germanium–xenon neutral-atom pair in isolation, for the lowest-energy unrestricted determinant found | scalar-relativistic r²SCAN | N$_{α}$ − N$_{β}$ at R = 2.6 Å: 2 | N$_{α}$ − N$_{β}$ at R = 2.8 Å: 2 | N$_{α}$ − N$_{β}$ at R = 3 Å: 2
an isolated pair of neutral Mo and Hf atoms, lowest electronic state found, spin-unrestricted | scalar-relativistic r²SCAN | N$_{α}$ − N$_{β}$ at R = 0.8 Å: 0.00 | N$_{α}$ − N$_{β}$ at R = 0.9 Å: 0.00 | N$_{α}$ − N$_{β}$ at R = 1 Å: 0.00 | N$_{α}$ − N$_{β}$ at R = 1.1 Å: 0.00 | N$_{α}$ − N$_{β}$ at R = 1.2 Å: 0.00 | N$_{α}$ − N$_{β}$ at R = 1.3 Å: 0.00
an isolated pair of neutral Si and Rb atoms, lowest electronic state found, spin-unrestricted | scalar-relativistic r²SCAN | N$_{α}$ − N$_{β}$ at R = 0.5 Å: 3 | N$_{α}$ − N$_{β}$ at R = 0.6 Å: 5 | N$_{α}$ − N$_{β}$ at R = 0.7 Å: 3 | N$_{α}$ − N$_{β}$ at R = 0.8 Å: 3 | N$_{α}$ − N$_{β}$ at R = 0.9 Å: 3 | N$_{α}$ − N$_{β}$ at R = 1 Å: 3
selenium–iodine neutral-atom pair in isolation, for the lowest-energy unrestricted determinant found | scalar-relativistic r²SCAN | N$_{α}$ − N$_{β}$ at R = 1.3 Å: 1 | N$_{α}$ − N$_{β}$ at R = 1.4 Å: 1 | N$_{α}$ − N$_{β}$ at R = 1.5 Å: 1 | N$_{α}$ − N$_{β}$ at R = 1.6 Å: 1 | N$_{α}$ − N$_{β}$ at R = 1.8 Å: 1 | N$_{α}$ − N$_{β}$ at R = 2 Å: 1
isolated Si⁰–Si⁰ atom pair, for the lowest-energy unrestricted determinant found | scalar-relativistic r²SCAN | N$_{α}$ − N$_{β}$ at R = 0.7 Å: 0.00 | N$_{α}$ − N$_{β}$ at R = 0.8 Å: 0.00 | N$_{α}$ − N$_{β}$ at R = 0.9 Å: 0.00 | N$_{α}$ − N$_{β}$ at R = 1 Å: 0.00 | N$_{α}$ − N$_{β}$ at R = 1.1 Å: 0.00 | N$_{α}$ − N$_{β}$ at R = 1.2 Å: 0.00
arsenic–tantalum neutral-atom pair in isolation, for the lowest-energy unrestricted determinant found | scalar-relativistic r²SCAN | N$_{α}$ − N$_{β}$ at R = 1.5 Å: 4 | N$_{α}$ − N$_{β}$ at R = 2.2 Å: 2
titanium–lead neutral-atom pair in isolation, for the lowest-energy unrestricted determinant found | scalar-relativistic Hartree-Fock (remark: unlike r2SCAN's) | N$_{α}$ − N$_{β}$ at R = 1.2 Å: 4 | N$_{α}$ − N$_{β}$ at R = 1.3 Å: 4 | N$_{α}$ − N$_{β}$ at R = 1.4 Å: 4
nitrogen–scandium neutral-atom pair in isolation, for the lowest-energy unrestricted determinant found | scalar-relativistic Hartree-Fock (remark: unlike r2SCAN's) | N$_{α}$ − N$_{β}$ at R = 0.4 Å: 2 | N$_{α}$ − N$_{β}$ at R = 0.45 Å: 2 | N$_{α}$ − N$_{β}$ at R = 0.8 Å: 2 | N$_{α}$ − N$_{β}$ at R = 0.9 Å: 2 | N$_{α}$ − N$_{β}$ at R = 1 Å: 2 | N$_{α}$ − N$_{β}$ at R = 1.4 Å: 2
sodium–gallium neutral-atom pair in isolation, for the lowest-energy unrestricted determinant found | scalar-relativistic ωB97M-V (remark: unlike r2SCAN's) | N$_{α}$ − N$_{β}$ at R = 2.4 Å: 0.00 | N$_{α}$ − N$_{β}$ at R = 2.6 Å: 0.00
molybdenum–rhodium neutral-atom pair in isolation, for the lowest-energy unrestricted determinant found | scalar-relativistic MP2 (remark: less sure, as one determinant describes the pair poorly; unlike r2SCAN's) | N$_{α}$ − N$_{β}$ at R = 1.8 Å: 1 | N$_{α}$ − N$_{β}$ at R = 2 Å: 1
tantalum–thallium neutral-atom pair in isolation, for the lowest-energy unrestricted determinant found | scalar-relativistic Hartree-Fock (remark: unlike r2SCAN's) | N$_{α}$ − N$_{β}$ at R = 0.6 Å: 4 | N$_{α}$ − N$_{β}$ at R = 0.9 Å: 4 | N$_{α}$ − N$_{β}$ at R = 1 Å: 4 | N$_{α}$ − N$_{β}$ at R = 1.5 Å: 6 | N$_{α}$ − N$_{β}$ at R = 1.6 Å: 6 | N$_{α}$ − N$_{β}$ at R = 1.8 Å: 6
sulfur–rhenium neutral-atom pair in isolation, for the lowest-energy unrestricted determinant found | scalar-relativistic r²SCAN | N$_{α}$ − N$_{β}$ at R = 0.6 Å: 3 | N$_{α}$ − N$_{β}$ at R = 0.7 Å: 3 | N$_{α}$ − N$_{β}$ at R = 0.8 Å: 3 | N$_{α}$ − N$_{β}$ at R = 0.9 Å: 1 | N$_{α}$ − N$_{β}$ at R = 1 Å: 1 | N$_{α}$ − N$_{β}$ at R = 1.1 Å: 1